Calculated properties

LaAu5 (space group F-43m, No. 216)
functional: r2SCAN
formation energy: -0.53 eV/atom

1T-SnSe2
functional: r2SCAN+rVV10
electron effective mass: 0.35 m_e
measured: electron mass = 0.4 m_e (single crystal, effective mass, n-type, uncertainty 0.2)

Y3AlBr3 (space group Pm-3m, No. 221)
functional: r2SCAN
density: 4.45 g/cm³
energy above competing phases: 42 meV/atom
cohesive energy: 4.20 eV/atom
states at Fermi level: 0.19 per eV per atom

AcBiTe (space group P4/nmm, No. 129)
functional: r2SCAN+D4
formation energy: -1.44 eV/atom